Calculated properties

r2SCAN gives interstitial O at the (101) twin boundary in NiSi with the MnP structure (one solute atom per 1.01 nm²) (remark: not checked against measurements) a segregation energy from its most stable form, which pushes one Ni off its site into an interstice, in bulk NiSi (negative if bound) (most stable site) of -1.94 eV.